Computed values

elementary step Rh(CH₂CHCH₂)* → Rh* + CH₂CHCH₂* over the (111) facet of rhodium with oxygen preadsorbed at 11.9 atoms nm⁻², 1.01 nm² surface supercell / rev-vdW-DF2 (remark: this method puts whole depositions too far uphill; the layer rearranges into a higher form than its reference, and a lower one may exist) / ΔE of reaction with adsorbates at infinite separation 0.78 eV
clean tungsten (110) surface, reaction MoCp2H2 → C10H11Mo* + H* (by C-H scission; MoCp2H2 = bis(cyclopentadienyl)dihydridomolybdenum) at a full inhibitor layer of (dimethylamino)trimethylsilane (bound by SiMe3(NMe2) → SiC5H14N* + ½ H2; 2.0 per nm²), 1.48 nm² surface unit cell / rev-vdW-DF2//r2SCAN+rVV10 (remark: not checked against measurements; other bonds change too; the inhibitors move aside, over an unknown barrier) / reaction energy to the adsorbed products, relative to the separated reactants -2.68 eV